the gas-phase dissociative electron attachment e⁻ + InMe2Cl → InMeCl + CH3⁻ | PBE0-D3(BJ)//ωB97X-D3(BJ) (remark: not checked against measurements) | 0 K thermochemical threshold energy 2.63 eV
gas-phase dissociative ionization e⁻ + tBuNH2 → (CH3)2CNH2 + CH3⁺ + 2 e⁻, parent molecule: tert-butylamine | CCSD(T)//ωB97X-D3(BJ) | 0 K thermochemical threshold energy 13.30 eV
gas-phase dissociative ionization e⁻ + Cu(OEt) → Cu⁺ + OEt + 2 e⁻ | CCSD(T)//ωB97X-D3(BJ) (remark: not checked against measurements; a structure keeps a stray imaginary mode) | 0 K thermochemical threshold energy 10.47 eV
the gas-phase dissociative electron attachment e⁻ + SiCl2(NEt2) → SiCl2⁻ + NEt2 | r2SCAN-D4//ωB97X-D3(BJ) (remark: not checked against measurements) | 0 K thermochemical threshold energy 0.96 eV
the gas-phase dissociative electron attachment e⁻ + RuMe → Ru⁻ + CH3 | PBE0-D3(BJ)//ωB97X-D3(BJ) (remark: not checked against measurements; an atom's spin-orbit lowering may be too small) | 0 K thermochemical threshold energy 1.45 eV
gas-phase dissociative electron attachment e⁻ + 2-C5F8 → CF3CFCCCF3 + F⁻, parent molecule: octafluoro-2-pentyne | ωB97M-V//ωB97X-D3(BJ) (remark: not checked against measurements) | 0 K thermochemical threshold energy 1.09 eV
gas-phase dissociative electron attachment e⁻ + Ru(allyl)Cl(CO)3 → Ru(allyl)(CO)3 + Cl⁻ | ωB97M-V//ωB97X-D3(BJ) (remark: not checked against measurements) | 0 K thermochemical threshold energy -0.05 eV
electron-impact dissociative attachment of PO2I gas forming POI and O⁻ | B2GP-PLYP-D3(BJ)//ωB97X-D3(BJ) (remark: not checked against measurements) | 0 K thermochemical threshold energy 3.59 eV